First-principles data

When CaAg2GeS4 (I222) is calculated with r2SCAN-L, the hole mass (harmonic mean over directions) is 0.457 m_e.
We ran MACE-MPA-0 (machine-learned potential) on RhCo3 (P4/mmm, #123) (remark: without LO-TO splitting) and found that its highest zone-center phonon is 222 cm-1.
When Cl substituting for O (site 2 of 6) in SrLa3Ti4O12 (Pmm2) (1 in 24) is calculated with HSE12, the density of states within about 0.4 eV of the Fermi level is 0.207 states/eV per atom.
We ran PET-MAD-S 1.6+D3(BJ) (machine-learned potential) on orthorhombic InS and found that its bulk modulus is 35 GPa.
When Y2ScInN4 (C2/m, #12) is calculated with HSE06, the theoretical widest gap near the Fermi level is 1.931 eV and the theoretical gap between filled and empty levels is 1.931 eV.
When the (010) surface of Ti3Sn (Cmcm) (15.6 Å film) is calculated with PBEsol, the surface energy is 1.7 J/m2.
We ran mTASK on an In2Al2NP3(11-20) slab (P3m1, #156) (3.8 Å film) and found that its electron affinity is 2.4 eV.
When neutral Sn_{Si} (site 4 of 5) in Sn7Si5 (Pm, #6) (24-atom cell) is calculated with PBEsol, the theoretical gap between filled and empty levels is 0.000 eV.
We ran PBEsol on Y2Co2Zn (P4/mbm) and found that its density of states within about 0.4 eV of the Fermi level is 0.942 states/eV per atom.
When the (11-20) surface of Ag6Cu (R-3) (11.2 Å film) is calculated with PBEsol, the surface energy is 1.2 J/m2.
When a NaSnF2Br(001) slab (P2_1/m, #11) (7.7 Å film) is calculated with HSE06, the theoretical band gap is 4.4 eV.
When a K2MnH6(110) slab (Fm-3m, #225) (8.6 Å film) is calculated with PBEsol, the magnetic moment is 0.3 μB/atom.
We ran GFN1-xTB (tight binding) on As_{Ti} in anti-CdI2-type Ti2O (P-3m1, #164) (1 in 18) and found that its density of states within about 0.4 eV of the Fermi level is 2.606 states/eV per atom.
When neutral V_{Zn} (7-fold site) in Y2PtZn5 (P2_1/m, #11) (32-atom cell, from the pure elements) is calculated with PET-MAD-S 1.6 (machine-learned potential), the formation energy is 1.5 eV.
We ran PBEsol on Pd4Cu3InSn (Cm, #8) and found that its volume is 15 Å³/atom.
When a Ba4AsSe2(110) slab (Cmcm, #63) (8.7 Å film) is calculated with HSE06, the ionization potential is 2.1 eV.
When Cs_{Rb} (site 3 of 3) in Rb3KZn2Sn2 (Pm, #6) (1 in 12) is calculated with TPSSh, the theoretical widest gap near the Fermi level is 0.945 eV and the theoretical gap between filled and empty levels is 0.945 eV.
When In substituting for Al in NiCu2Al (P4/mmm) (1 in 8) is calculated with PET-OMat-S (machine-learned potential), the substitution energy is 1.2 eV.
When a CrIr4(001) slab (I4/m, #87) (7.5 Å film) is calculated with r2SCAN, the mean distance to the nearest neighbour is 2.609 Å, the distance between the film's outermost nuclei is 5.866 Å and the shortest distance between two atoms is 2.574 Å.
When a Rb2ReCl6(111) slab (Fm-3m, #225) (23.0 Å film) is calculated with LDA (VWN) (remark: not the ground state; doubtful: it includes the strain energy of another functional's geometry), the surface energy is 0.1 J/m2.
When the (10-10) surface of Ca2RuGa3 (P63/mmc) (4.7 Å film) is calculated with HSE06, the density of states within about 0.2 eV of the Fermi level is 0.482 states/eV per atom.
We ran PBEsol on a neutral Y vacancy (12-fold site) in Y6RuGa2 (P31m) (27-atom cell, from the pure elements) and found that its formation energy is 1.9 eV.
When IrSbP (P2_1/c, #14) is calculated with HSE06, the theoretical smallest direct gap is 1.468 eV.
We ran r2SCAN on In2Sn2BiSb (Pm, #6) and found that its density is 7.324 g/cm³, its mean distance to the nearest neighbour is 3.046 Å, its mean distance from Sb to its 6 nearest neighbours is 3.056 Å and its mean distance from Bi to its 6 nearest neighbours is 3.130 Å.
When a Mg5SSe4(010) slab (Immm, #71) (10.8 Å film) is calculated with vdW-DF, the ionization potential is 5.2 eV.
When YPt6Ga (P4/mmm, #123) is calculated with HSE06, the density of states within about 0.4 eV of the Fermi level is 0.485 states/eV per atom.
When a Pb4SnSeTe4(11-20) slab (R-3m, #166) (4.5 Å film) is calculated with r2SCAN, the ionization potential is 4.8 eV.
We ran optPBE-vdW on Br_{Se} (site 3 of 5) in Cd7ZnSe5Te3 (P3m1, #156) (1 in 15) (remark: doubtful: it includes the strain energy of another functional's geometry) and found that its substitution energy is 0.1 eV.
We ran LDA on Bi_{Te} (5-fold site) in β-TeI (1 in 12) (remark: doubtful) and found that its theoretical widest gap near the Fermi level is 0.218 eV. In the lab, undoped TeI (β, C2/m) shows a band gap of 0.78 eV (single crystal, thermal gap from conductivity, electrical conductivity vs temperature).
When a (001) film of Mg5TiIr6 (about 13 Å thick ({110} on the underlying cubic axes), with Cd for the outermost Mg) is calculated with r2SCAN, the density of states within about 0.2 eV of the Fermi level is 0.414 states/eV per atom.
We ran vdW-DF2 on In5Te6 (C2/m, #12) and found that its density of states within about 0.4 eV of the Fermi level is 0.285 states/eV per atom.
We ran SOGGA on a (100) film of Cs2MoOF5 (about 10 Å thick ({110} on the underlying cubic axes)) and found that its electron affinity is 3.4 eV.